Calculated properties

With r2SCAN + SOC, we obtain for holes in SiAs4Te7 (P-3m1) (remark: The undoped crystal's own electrons and holes change the coefficient by 10 μV/K or more up to 10¹⁹ per cm³ at 300 K, up to 10²⁰ at 600 K and up to 10²⁰ at 900 K, and the second set's often at heavier doping and lower temperature too. Those values, of which some even have their sign reversed, hang on the gap, and on giving electrons and holes the same relaxation time. r2SCAN usually makes a gap too narrow. HSE06 gives these bands a gap of 0.17 eV) a Seebeck coefficient at 300 K (doping 1e+18 per cm³) of 113 μV/K and a Seebeck coefficient at 300 K (doping 1e+21 per cm³) of 7 μV/K.
Calculations on holes in Pb(OH)I (No. 62) with r2SCAN + SOC yield a Seebeck coefficient at 300 K (doping 1e+18 per cm³) of 609 μV/K, a Seebeck coefficient at 300 K (doping 1e+19 per cm³) of 412 μV/K, a Seebeck coefficient at 300 K (doping 1e+20 per cm³) of 224 μV/K and a Seebeck coefficient at 300 K (doping 1e+21 per cm³) of 91 μV/K.
With r2SCAN + SOC, we obtain for holes in In₂HfS₃ (No. 11) (remark: The undoped crystal's own electrons and holes change the coefficient by 10 μV/K or more up to 10¹⁹ per cm³ at 300 K, up to 10²⁰ at 600 K and up to 10²⁰ at 900 K, and the second set's often at heavier doping and lower temperature too. Those values, of which some even have their sign reversed, hang on the gap, and on giving electrons and holes the same relaxation time. r2SCAN usually makes a gap too narrow. HSE06 gives these bands a gap of 0.11 eV) a Seebeck coefficient at 300 K (doping 1e+18 per cm³) of 8 μV/K.
With HSE06 + SOC, we obtain for holes in Rb2PtI6 (Fm-3m) a Seebeck coefficient at 300 K (doping 1e+18 per cm³) of 570 μV/K, a Seebeck coefficient at 300 K (doping 1e+19 per cm³) of 373 μV/K, a Seebeck coefficient at 300 K (doping 1e+20 per cm³) of 190 μV/K and a Seebeck coefficient at 300 K (doping 1e+21 per cm³) of 91 μV/K.
Calculations on holes in Ga₇Te₁₀ (No. 155) with DFT-HSE06 yield a Seebeck coefficient at 300 K (doping 1e+21 per cm³) of 4 μV/K.
With r2SCAN + SOC, we obtain for electrons in the conduction band of Rb₃IO₅ (No. 63) a Seebeck coefficient at 300 K (doping 1e+21 per cm³) of -20 μV/K.
Calculations on electrons in the conduction band of high-pressure orthorhombic FeP₄ with HSE06 + SOC yield a Seebeck coefficient at 300 K (doping 1e+18 per cm³) of -493 μV/K, a Seebeck coefficient at 300 K (doping 1e+19 per cm³) of -302 μV/K, a Seebeck coefficient at 300 K (doping 1e+20 per cm³) of -145 μV/K and a Seebeck coefficient at 300 K (doping 1e+21 per cm³) of -68 μV/K.
With r2SCAN + SOC, we obtain for holes in C₄H₅LiO₂ (No. 15) a Seebeck coefficient at 300 K (doping 1e+21 per cm³) of 69 μV/K.
With HSE06 + SOC, we obtain for holes in K₂PdBr₄ (No. 123) a Seebeck coefficient at 300 K (doping 1e+18 per cm³) of 690 μV/K, a Seebeck coefficient at 300 K (doping 1e+19 per cm³) of 492 μV/K, a Seebeck coefficient at 300 K (doping 1e+20 per cm³) of 296 μV/K and a Seebeck coefficient at 300 K (doping 1e+21 per cm³) of 117 μV/K.
With HSE06 + SOC, we obtain for electrons in the conduction band of CdPd₃O₄ (No. 223) a Seebeck coefficient at 300 K (doping 1e+18 per cm³) of -401 μV/K, a Seebeck coefficient at 300 K (doping 1e+19 per cm³) of -213 μV/K and a Seebeck coefficient at 300 K (doping 1e+20 per cm³) of -69 μV/K.
Calculations on electrons in the conduction band of trigonal BaSi₂ (No. 164) with HSE06 + SOC yield a Seebeck coefficient at 300 K (doping 1e+18 per cm³) of -1 μV/K, a Seebeck coefficient at 300 K (doping 1e+19 per cm³) of -1 μV/K, a Seebeck coefficient at 300 K (doping 1e+20 per cm³) of -2 μV/K and a Seebeck coefficient at 300 K (doping 1e+21 per cm³) of -5 μV/K.
With r2SCAN + SOC, we obtain for electrons in the conduction band of orthorhombic Sr₂Si (remark: The undoped crystal's own electrons and holes change the coefficient by 10 μV/K or more up to 10¹⁹ per cm³ at 900 K, and the second set's often at heavier doping and lower temperature too. Those values hang on the gap, and on giving electrons and holes the same relaxation time. r2SCAN usually makes a gap too narrow) a Seebeck coefficient at 300 K (doping 1e+21 per cm³) of -36 μV/K.
Calculations on electrons in AsTeSe3 (P21/m) with HSE06 + SOC yield a Seebeck coefficient at 300 K (doping 1e+18 per cm³) of 3 μV/K, a Seebeck coefficient at 300 K (doping 1e+19 per cm³) of 3 μV/K and a Seebeck coefficient at 300 K (doping 1e+20 per cm³) of 4 μV/K.
Calculations on holes in Bi₄SiSe₇ (No. 164) with r2SCAN + SOC (remark: The undoped crystal's own electrons and holes change the coefficient by 10 μV/K or more up to 10¹⁹ per cm³ at 300 K, up to 10²⁰ at 600 K and up to 10²¹ at 900 K, and the second set's often at heavier doping and lower temperature too. Those values, of which some even have their sign reversed, hang on the gap, and on giving electrons and holes the same relaxation time. r2SCAN usually makes a gap too narrow. HSE06 gives these bands a gap of 0.22 eV) yield a Seebeck coefficient at 300 K (doping 1e+18 per cm³) of -8 μV/K and a Seebeck coefficient at 300 K (doping 1e+21 per cm³) of 89 μV/K.
Calculations on holes in Ca₆GeO₈ (No. 225) with HSE06 + SOC yield a Seebeck coefficient at 300 K (doping 1e+18 per cm³) of 768 μV/K, a Seebeck coefficient at 300 K (doping 1e+19 per cm³) of 570 μV/K, a Seebeck coefficient at 300 K (doping 1e+20 per cm³) of 372 μV/K and a Seebeck coefficient at 300 K (doping 1e+21 per cm³) of 182 μV/K.
Calculations on electrons in the conduction band of Cu₂SnO₃ (No. 44) with HSE06 + SOC yield a Seebeck coefficient at 300 K (doping 1e+18 per cm³) of -13 μV/K, a Seebeck coefficient at 300 K (doping 1e+19 per cm³) of -15 μV/K, a Seebeck coefficient at 300 K (doping 1e+20 per cm³) of -32 μV/K and a Seebeck coefficient at 300 K (doping 1e+21 per cm³) of -16 μV/K.
With HSE06 + SOC, we obtain for electrons in the conduction band of Ca₂Ni₃O₈ (No. 12) a Seebeck coefficient at 300 K (doping 1e+18 per cm³) of -690 μV/K, a Seebeck coefficient at 300 K (doping 1e+19 per cm³) of -492 μV/K, a Seebeck coefficient at 300 K (doping 1e+20 per cm³) of -295 μV/K and a Seebeck coefficient at 300 K (doping 1e+21 per cm³) of -112 μV/K.
With r2SCAN + SOC, we obtain for holes in TaPtTe₅ (No. 63) (remark: The undoped crystal's own electrons and holes change the coefficient by 10 μV/K or more up to 10²¹ per cm³ at 300 K, up to 10²¹ at 600 K and up to 10²¹ at 900 K, and the second set's often at heavier doping and lower temperature too. Those values hang on the overlap, and on giving electrons and holes the same relaxation time. r2SCAN can close a real gap) a Seebeck coefficient at 300 K (doping 1e+18 per cm³) of 3 μV/K, a Seebeck coefficient at 300 K (doping 1e+19 per cm³) of 3 μV/K, a Seebeck coefficient at 300 K (doping 1e+20 per cm³) of 3 μV/K and a Seebeck coefficient at 300 K (doping 1e+21 per cm³) of 0 μV/K.
With HSE06 + SOC, we obtain for holes in Yb₃PbO (No. 221) a Seebeck coefficient at 300 K (doping 1e+18 per cm³) of 122 μV/K, a Seebeck coefficient at 300 K (doping 1e+19 per cm³) of 244 μV/K, a Seebeck coefficient at 300 K (doping 1e+20 per cm³) of 85 μV/K and a Seebeck coefficient at 300 K (doping 1e+21 per cm³) of 10 μV/K.
With HSE06 + SOC, we obtain for electrons in Ba3ScTe5 (P63/mcm) a Seebeck coefficient at 300 K (doping 1e+18 per cm³) of 1 μV/K, a Seebeck coefficient at 300 K (doping 1e+19 per cm³) of 1 μV/K, a Seebeck coefficient at 300 K (doping 1e+20 per cm³) of 1 μV/K and a Seebeck coefficient at 300 K (doping 1e+21 per cm³) of 5 μV/K.
With r2SCAN + SOC, we obtain for holes in Rb3HSe2O8 (C2/c) (remark: The holes are so heavy that they may hop rather than move in bands, which the calculation assumes) a Seebeck coefficient at 300 K (doping 1e+21 per cm³) of 152 μV/K.
Calculations on holes in Rb2Si2O5 (C2/c) with HSE06 + SOC (remark: The holes are so heavy that they may hop rather than move in bands, which the calculation assumes) yield a Seebeck coefficient at 300 K (doping 1e+21 per cm³) of 127 μV/K.
Calculations on holes in Ba2SrBN3 (P4/mmm) with HSE06 + SOC yield a Seebeck coefficient at 300 K (doping 1e+18 per cm³) of 616 μV/K, a Seebeck coefficient at 300 K (doping 1e+19 per cm³) of 419 μV/K, a Seebeck coefficient at 300 K (doping 1e+20 per cm³) of 233 μV/K and a Seebeck coefficient at 300 K (doping 1e+21 per cm³) of 104 μV/K.
With HSE06 + SOC, we obtain for electrons in the conduction band of 27R-SiC (No. 160) a Seebeck coefficient at 300 K (doping 1e+18 per cm³) of -485 μV/K, a Seebeck coefficient at 300 K (doping 1e+19 per cm³) of -290 μV/K, a Seebeck coefficient at 300 K (doping 1e+20 per cm³) of -112 μV/K and a Seebeck coefficient at 300 K (doping 1e+21 per cm³) of -30 μV/K.
With r2SCAN + SOC, we obtain for holes in ε-InSe (remark: The undoped crystal's own electrons and holes change the coefficient by 10 μV/K or more up to 10¹⁸ per cm³ at 900 K, and the second set's often at heavier doping and lower temperature too. Those values hang on the gap, and on giving electrons and holes the same relaxation time. r2SCAN usually makes a gap too narrow. HSE06 gives these bands a gap of 1.13 eV) a Seebeck coefficient at 300 K (doping 1e+21 per cm³) of 24 μV/K.
Calculations on holes in Ca₄Bi₂O₉ (No. 165) with r2SCAN + SOC yield a Seebeck coefficient at 300 K (doping 1e+21 per cm³) of 135 μV/K.
Calculations on holes in GeSi₂S₆ (No. 15) with HSE06 + SOC yield a Seebeck coefficient at 300 K (doping 1e+21 per cm³) of 55 μV/K.
With HSE06 + SOC, we obtain for electrons in the conduction band of α-BaCaAlF₇ a Seebeck coefficient at 300 K (doping 1e+18 per cm³) of -410 μV/K, a Seebeck coefficient at 300 K (doping 1e+19 per cm³) of -218 μV/K and a Seebeck coefficient at 300 K (doping 1e+20 per cm³) of -71 μV/K.
With HSE06 + SOC, we obtain for electrons in BaMgSnSb2 (Cmc21) a Seebeck coefficient at 300 K (doping 1e+18 per cm³) of -3 μV/K.
Calculations on holes in CuGeIrS₄ (No. 74) with HSE06 + SOC yield a Seebeck coefficient at 300 K (doping 1e+18 per cm³) of 571 μV/K, a Seebeck coefficient at 300 K (doping 1e+19 per cm³) of 375 μV/K, a Seebeck coefficient at 300 K (doping 1e+20 per cm³) of 192 μV/K and a Seebeck coefficient at 300 K (doping 1e+21 per cm³) of 67 μV/K.
Calculations on electrons in the conduction band of Rb₃CuO₂ (No. 14) with r2SCAN + SOC yield a Seebeck coefficient at 300 K (doping 1e+21 per cm³) of -22 μV/K.
Calculations on electrons in the conduction band of Nb₂NiSe₂S₄ (No. 12) with r2SCAN + SOC (remark: The undoped crystal's own electrons and holes change the coefficient by 10 μV/K or more up to 10²¹ per cm³ at 300 K, up to 10²¹ at 600 K and up to 10²¹ at 900 K, and the second set's often at heavier doping and lower temperature too. Those values hang on the overlap, and on giving electrons and holes the same relaxation time. r2SCAN can close a real gap. HSE06 gives these bands no gap) yield a Seebeck coefficient at 300 K (doping 1e+19 per cm³) of -4 μV/K and a Seebeck coefficient at 300 K (doping 1e+21 per cm³) of -1 μV/K.